First-principles data

DFT (r2SCAN) predicts that the (110) surface of Y2CoAl [P4/mmm] (7.2 Å film) has a DOS within ~0.2 eV of E$_F$ of 0.734 states/eV per atom, a spin polarisation of the electronic states near the Fermi level of -2.84 % and a largest local spin magnetic moment μ$_{spin}$ of 1.683 Bohr magnetons.